{"compound": "amorphous HfO2 with 6.7 OH/nm²", "system": "reaction O-H* + Hf(NMe2)4 → O-Hf(NMe2)3* + HNMe2 (Hf(NMe2)4 = tetrakis(dimethylamido)hafnium) at a full inhibitor layer of pyrrole (bound by pyrrole + OH* → C4H4N* + H2O; 3.3 per nm²), less one molecule per cell,, 10 Pa gas pressure, 1.19 nm² cell", "method": "transition-state theory on ωB97M-V//r²SCAN+rVV10", "remark": "not checked against measurements; from a constrained structure, not a true saddle; one patch of a glass that a learned potential made; the top may be a constrained point on the way into the layer; with estimated vibrations", "log10 of the net rate per site in s⁻¹, ignoring competing reactions (150 °C)": 3.8, "log10 of the net rate per site in s⁻¹, ignoring competing reactions (250 °C)": 2.1, "log10 of the net rate per site in s⁻¹, ignoring competing reactions (350 °C)": 0.5}